DFT results

Compound	Symmetry	System	Functional	Remark	Result
TlSe-type InGaSe2	I4/mcm	+1.5% biaxial strain in the (110) plane, other dimensions held	LDA	-	total energy per atom referenced to zero strain 3.174 meV atom⁻¹; average in-plane stress (σ_xx + σ_yy)/2 (tensile > 0) 1.366 GPa
Cu2NiSn	Cmcm	-0.5% biaxial strain in the (001) plane	PET-OMat-S (machine-learned potential)	-	total energy per atom referenced to zero strain 0.373 meV atom⁻¹; average in-plane stress (σ_xx + σ_yy)/2 (tensile > 0) -0.882 GPa
HfZrSe4	P-3m1	-1% biaxial strain in the (0001) plane	PBE+D3(BJ)	-	total energy per atom referenced to zero strain 2.447 meV atom⁻¹; average in-plane stress (σ_xx + σ_yy)/2 (tensile > 0) -1.451 GPa
4H-Ge	-	+2.25% equibiaxial strain in (10-10), other strain components zero	GFN1-xTB (tight binding)	-	total energy per atom referenced to zero strain 11.55 meV atom⁻¹; average in-plane stress (σ_xx + σ_yy)/2 (tensile > 0) 3.197 GPa
Li12Mn4SO11	Amm2, no. 38	+3% equibiaxial strain in (010), other strain components zero	PET-OMat-S (machine-learned potential)	not the ground state	total energy per atom referenced to zero strain 10.21 meV atom⁻¹; average in-plane stress (σ_xx + σ_yy)/2 (tensile > 0) 4.592 GPa
MnZn	Pm-3m	+1% biaxial strain in the (110) plane	PET-OMat-S (machine-learned potential)	-	total energy per atom referenced to zero strain 1.639 meV atom⁻¹; average in-plane stress (σ_xx + σ_yy)/2 (tensile > 0) 1.879 GPa
2H-SnS2	P-3m1, no. 164	+2% (0001) biaxial strain	PET-OMAD-S+D3(BJ) (machine-learned potential)	-	total energy per atom referenced to zero strain 7.224 meV atom⁻¹; average in-plane stress (σ_xx + σ_yy)/2 (tensile > 0) 2.654 GPa
2H-AlP	-	uniaxially strained by +3% along [11-20], zero transverse strain	GFN1-xTB (tight binding)	-	total energy per atom referenced to zero strain 6.915 meV atom⁻¹; uniaxial stress (tension positive) 3.305 GPa
SnSi3Ge4	Cm, no. 8	+1.6% (001) biaxial strain	r²SCAN	-	total energy per atom referenced to zero strain 6.428 meV atom⁻¹; average in-plane stress (σ_xx + σ_yy)/2 (tensile > 0) 2.727 GPa
MoWS2Te2	P-6m2, no. 187	+1.5% equibiaxial strain in (0001), other strain components zero	MACE-MPA-0+D3(BJ) (machine-learned potential)	-	total energy per atom referenced to zero strain 4.983 meV atom⁻¹; average in-plane stress (σ_xx + σ_yy)/2 (tensile > 0) 2.502 GPa
In4P3N	P-43m, no. 215	-1.6% (001) biaxial strain	MACE-MPA-0 (machine-learned potential)	-	total energy per atom referenced to zero strain 3.735 meV atom⁻¹; average in-plane stress (σ_xx + σ_yy)/2 (tensile > 0) -1.549 GPa
yttrium scandium nitride Y2Sc3N5	C2/m, no. 12	uniaxially strained by +1.6% along [100]	MACE-MPA-0 (machine-learned potential)	-	total energy per atom referenced to zero strain 3.796 meV atom⁻¹; uniaxial stress (tension positive) 5.899 GPa
cesium lanthanum zirconium oxide CsLaZr2O6	Amm2, no. 38	uniaxially strained by -2% along [010]	SevenNet-l3i5 (machine-learned potential)	-	total energy per atom referenced to zero strain 3.756 meV atom⁻¹; uniaxial stress (tension positive) -3.949 GPa
lanthanum chromium oxide La2CrO6	I-42m, no. 121	-1% (001) biaxial strain	WC	-	total energy per atom referenced to zero strain 1.203 meV atom⁻¹; average in-plane stress (σ_xx + σ_yy)/2 (tensile > 0) -1.214 GPa
rock-salt CdS	-	+4.5% (001) biaxial strain	r²SCAN	-	total energy per atom referenced to zero strain 29.65 meV atom⁻¹; average in-plane stress (σ_xx + σ_yy)/2 (tensile > 0) 4.838 GPa
KTaO3	Pm-3m	-3.6% biaxial strain in the (001) plane	LDA	-	total energy per atom referenced to zero strain 64.42 meV atom⁻¹; average in-plane stress (σ_xx + σ_yy)/2 (tensile > 0) -24.65 GPa
Sb2Te3	-	sheet, -1% biaxial strain in its plane	r²SCAN	-	total energy per atom referenced to zero strain 1.692 meV atom⁻¹; mean normal membrane stress (tension positive) -0.869 N/m
Ta-Co-Cu compound Ta4Co7Cu	C2/m, no. 12	+0.5% (100) biaxial strain	EAM (force field)	-	total energy per atom referenced to zero strain 0.629 meV atom⁻¹; average in-plane stress (σ_xx + σ_yy)/2 (tensile > 0) 1.517 GPa
nickel cobalt boride NiCo2B	Pnma, no. 62	+2.25% (001) biaxial strain	PET-OMat-S (machine-learned potential)	-	total energy per atom referenced to zero strain 8.752 meV atom⁻¹; average in-plane stress (σ_xx + σ_yy)/2 (tensile > 0) 6.533 GPa
indium gallium phosphide In2GaP3	P3m1, no. 156	+0.5% (0001) biaxial strain	PET-OMat-S (machine-learned potential)	-	total energy per atom referenced to zero strain 0.512 meV atom⁻¹; average in-plane stress (σ_xx + σ_yy)/2 (tensile > 0) 0.664 GPa
HfNbC2	P4/mmm	+1.5% biaxial strain in the (001) plane	PET-OMat-S (machine-learned potential)	-	total energy per atom referenced to zero strain 9.663 meV atom⁻¹; average in-plane stress (σ_xx + σ_yy)/2 (tensile > 0) 8.361 GPa
Hg2Zn3SeTe4	Imm2	+3% biaxial strain in the (001) plane	Stillinger-Weber (force field)	-	total energy per atom referenced to zero strain 10.02 meV atom⁻¹; average in-plane stress (σ_xx + σ_yy)/2 (tensile > 0) 1.854 GPa
CsKGe2Br6	Pm, no. 6	uniaxially strained by -3% along [100], zero transverse strain	r²SCAN	-	total energy per atom referenced to zero strain 2.610 meV atom⁻¹; uniaxial stress (tension positive) -0.730 GPa
Sr2NiMoO6	Fm-3m	+3% shear strain between [001] and [110]	PET-OMat-S (machine-learned potential)	-	total energy per atom referenced to zero strain -3.942 meV atom⁻¹; shear stress component 2.256 GPa